Formula	Symmetry	Method	Formation energy [eV per atom]
stannite Ag2CdGeSe4	I-42m	r²SCAN+rVV10	-0.34